Calculated properties

crystal & space group & system & method & result \\
\hline
tetragonal Cu$_{2}$TlTe$_{2}$ & I4/mmm & -0.5% biaxial strain in the (001) plane & DFT-PBE & N(E) within ~0.2 eV of E$_{F}$ 0.343 states/eV per atom; E$_{strain}$ 0.218 meV per atom; mean biaxial stress (tension positive) -0.269 GPa \\
orthorhombic tridymite (silicon(IV) oxide) & C222$_{1}$ & +0.75% uniaxial strain along [100] & Tersoff (force field) & E$_{strain}$ 0.203 meV per atom; applied uniaxial stress (σ > 0 for tension) 0.548 GPa \\
SnZnSSe & - & free-standing 2D crystal & DFT-PBEsol & calculated smallest direct gap 0.643 eV \\
orthorhombic Li$_{2}$TaNbO$_{6}$ & Pmm2 & - & PBE0@PBE & calculated smallest direct gap 4.650 eV \\